Computed values

Compound, Symmetry, System, Functional, Remark, Result
monoclinic InGaZnO4, P2/m, "defect pair of nitrogen on the oxygen site and lithium on the zinc site, row-wise ordering of Ga and Zn, pseudo-C1 defect with charge q = +3 and electron spin S = 1/2, O lattice site with a coordination shell of 2 Ga and 2 Zn at ⟨d⟩ = 1.99 Å", DD-PBE0 on HSE06 geometries, -, total spin population on the Ga atoms 0.01 electrons; total spin population on the In atoms 0.01 electrons; total spin population on the Li atoms 0.03 electrons; total spin population on the N atoms 0.62 electrons; total spin population on the O atoms 0.33 electrons; total spin population on the Zn atoms 0.00 electrons
β-Ga2O3, C2/m, "phosphorus on the oxygen site, q = 0, S = 1/2, 3-fold coordinated O site with a mean Ga–O distance of 1.91 Å, approximate Cs symmetry", PBEsol on HSE06 geometries, this charge is never the stable one, total spin population on the Ga atoms 0.08 electrons; total spin population on the O atoms 0.32 electrons; total spin population on the P atoms 0.60 electrons
GaN, -, "sodium on the gallium site, spin-1/2 center with charge -1, near-Cs symmetry", HSE06, -, total spin population on the Ga atoms -0.02 electrons; total spin population on the N atoms 0.99 electrons; total spin population on the Na atoms 0.03 electrons